DFT results

With rev-vdW-DF2//r2SCAN+rVV10, we obtain for the etch step (*Si)(*SiF)2SiF + MeOH(g) → (*Si)(*SiF)2Si(OCH3) + HF(g) (MeOH replacing F) on Si(110) with a single fluorine atom chemisorbed on each first-layer silicon atom (lateral cell size: 1.25 nm²) (remark: not checked against measurements) an adsorption energy before reaction (negative if bound) of -0.51 eV, a reaction energy (from the separated reactants to the separated products) of 0.06 eV, a reaction energy (from the separated reactants to the adsorbed products, before desorption) of 0.13 eV and a desorption energy of the gaseous product of -0.06 eV.